Computed values

Ni2SbTe [P-6m2, No. 187], (10-10) surface plane | PET-MAD, on structures that it relaxed and DFT didn't (remark: on the Sb side of (10−10), next to Ni) | MLIP activation barrier Ea for H2 dissociation from the gas phase at MLIP-optimized geometries 0.23 eV | energy of the H2 dissociation transition state, optimised and evaluated with a machine-learned interatomic potential 0.23 eV | co-adsorption energy of neighbouring H2 fragments from a machine-learning interatomic potential at its own optimised geometries 0.18 eV
zirconium monogermanide [Pnma, No. 62], (210) surface plane | PET-MAD, on structures that it relaxed and DFT didn't (remark: on (210), next to Zr) | MLIP activation barrier Ea for H2 dissociation from the gas phase at MLIP-optimized geometries 0.25 eV | activation energy for H2* dissociation (ML potential energies and geometries) 0.68 eV | energy of the H2 dissociation transition state, optimised and evaluated with a machine-learned interatomic potential 0.25 eV | co-adsorption energy of neighbouring H2 fragments from a machine-learning interatomic potential at its own optimised geometries -0.01 eV
K3AuSi4 [Pmmn, No. 59], (110) surface plane | PET-MAD, on structures that it relaxed and DFT didn't (remark: on (110), nearest to K and Si) | MLIP activation barrier Ea for H2 dissociation from the gas phase at MLIP-optimized geometries 1.11 eV | energy of the H2 dissociation transition state, optimised and evaluated with a machine-learned interatomic potential 1.11 eV | co-adsorption energy of neighbouring H2 fragments from a machine-learning interatomic potential at its own optimised geometries 1.10 eV
LiCd3 [P6_3/mmc, No. 194], (10-10) surface plane | PET-MAD, on structures that it relaxed and DFT didn't (remark: on (10−10), next to Cd and Li) | MLIP activation barrier Ea for H2 dissociation from the gas phase at MLIP-optimized geometries 1.20 eV | energy of the H2 dissociation transition state, optimised and evaluated with a machine-learned interatomic potential 1.20 eV | co-adsorption energy of neighbouring H2 fragments from a machine-learning interatomic potential at its own optimised geometries 0.43 eV
Hf2Ti2N3 [C2/m], (31-1) surface | PET-MAD, on structures that it relaxed and DFT didn't (remark: on (31−1), with the saddle 0.08 eV below the gas) | MLIP activation barrier Ea for H2 dissociation from the gas phase at MLIP-optimized geometries 0.00 eV
TaW3B4 [Pmm2, No. 25], (111) surface plane | PET-MAD, on structures that it relaxed and DFT didn't (remark: on the WB side of (111), with the saddle 0.48 eV below the gas) | MLIP activation barrier Ea for H2 dissociation from the gas phase at MLIP-optimized geometries 0.00 eV
PdAl3 [P2_1/m, No. 11], (10-1) surface plane | PET-MAD, on structures that it relaxed and DFT didn't (remark: on (10−1), next to Al) | MLIP activation barrier Ea for H2 dissociation from the gas phase at MLIP-optimized geometries 0.45 eV | energy of the H2 dissociation transition state, optimised and evaluated with a machine-learned interatomic potential 0.45 eV | co-adsorption energy of neighbouring H2 fragments from a machine-learning interatomic potential at its own optimised geometries -0.17 eV
Ni7B3 [P6_3mc, No. 186], (10-10) surface plane | PET-MAD, on structures that it relaxed and DFT didn't (remark: on (10−10), with the saddle 0.59 eV below the gas) | MLIP activation barrier Ea for H2 dissociation from the gas phase at MLIP-optimized geometries 0.00 eV
Pd4Au5 [I4/mmm, No. 139], (301) surface plane | PET-MAD, on structures that it relaxed and DFT didn't (remark: on (301), with the saddle 0.24 eV below the gas) | MLIP activation barrier Ea for H2 dissociation from the gas phase at MLIP-optimized geometries 0.00 eV
Pd2SnAs [P2_1/c, No. 14], (100) surface plane | PET-MAD, on structures that it relaxed and DFT didn't (remark: on (100), next to As) | MLIP activation barrier Ea for H2 dissociation from the gas phase at MLIP-optimized geometries 0.74 eV | energy of the H2 dissociation transition state, optimised and evaluated with a machine-learned interatomic potential 0.74 eV | co-adsorption energy of neighbouring H2 fragments from a machine-learning interatomic potential at its own optimised geometries 0.11 eV
La3Ni4Si4 [Immm], (114) surface | PET-MAD, on structures that it relaxed and DFT didn't (remark: on (114), with the saddle 0.39 eV below the gas) | MLIP activation barrier Ea for H2 dissociation from the gas phase at MLIP-optimized geometries 0.00 eV
hafnium(IV) telluride [Fd-3m, No. 227], (100) surface plane | PET-MAD, on structures that it relaxed and DFT didn't (remark: on (100), nearest to Te) | MLIP activation barrier Ea for H2 dissociation from the gas phase at MLIP-optimized geometries 1.04 eV
Pd8Ga2Te [C2/m], (20-1) surface | PET-MAD, on structures that it relaxed and DFT didn't (remark: on (20−1), with the saddle 0.08 eV below the gas) | MLIP activation barrier Ea for H2 dissociation from the gas phase at MLIP-optimized geometries 0.00 eV
tetragonal molybdenum monoboride, (112) surface plane | PET-MAD, on structures that it relaxed and DFT didn't (remark: on (112), next to B and Mo) | MLIP activation barrier Ea for H2 dissociation from the gas phase at MLIP-optimized geometries 0.01 eV | activation energy for H2* dissociation (ML potential energies and geometries) 0.42 eV | energy of the H2 dissociation transition state, optimised and evaluated with a machine-learned interatomic potential 0.01 eV | co-adsorption energy of neighbouring H2 fragments from a machine-learning interatomic potential at its own optimised geometries -0.70 eV
In2Ta2NbSe6 [R32, No. 155], (0001) surface plane | PET-MAD, on structures that it relaxed and DFT didn't (remark: on (0001), nearest to In) | MLIP activation barrier Ea for H2 dissociation from the gas phase at MLIP-optimized geometries 2.211 eV | activation energy for H2* dissociation (ML potential energies and geometries) 2.33 eV | energy of the H2 dissociation transition state, optimised and evaluated with a machine-learned interatomic potential 2.21 eV
YCu2O4 [C2/c], (111) surface | PET-MAD, on structures that it relaxed and DFT didn't (remark: on (111), with the saddle 0.09 eV below the gas) | MLIP activation barrier Ea for H2 dissociation from the gas phase at MLIP-optimized geometries 0.00 eV